Computed values

Task: estimate the RPBE//rev-vdW-DF2 result for CH3CH2CH2C(a) → CH3CH2CHC(a) + H(a) on RuAl(110)-Al/Ru.
Answer: activation barrier from the adsorbed reactant 0.59 eV